Simulation summary

G0W0 with spin-orbit coupling run on clinohedrite (CaZnSiO4·H2O) finished: theoretical band gap = 6.83 eV
HSE06 run on Zn2Sn2As3P in C2, no. 5 finished: theoretical band gap = 0.91 eV
r²SCAN+rVV10 run on KZn(HPO4)(H2PO4)·H2O in P-1, no. 2 finished: theoretical band gap = 5.21 eV
r²SCAN run on actinium magnesium silver phosphide AcMgAgP2 in P3m1, no. 156 finished: theoretical band gap = 1.08 eV